Calculated properties

* thermal atomic layer deposition of NiSi on the Ni/Si-terminated NiSi(010) surface (axes b < a < c) using NiCl₂ followed by Si₂H₆, doses: 10 Pa for 2 s then 100 Pa for 10 s, with 5 s purges: a mean-field microkinetic model on r²SCAN+rVV10//rev-vdW-DF2 (worse than guessing on published processes) (remark: this model missed its lab check; growth may be false or begin too cold, as the functionals may put it too far downhill; growth from the precursor alone may be false; some by-products' volatility is assumed; saturation is unsure, as dense layers rebuild the surface; unlimited, CVD-like growth from an endless supply of gas, off the film's composition; the amount may depend on the film's assumed reach) net Ni growth per cycle (400 °C) 40 atoms/nm², net Si growth per cycle (400 °C) 80 atoms/nm²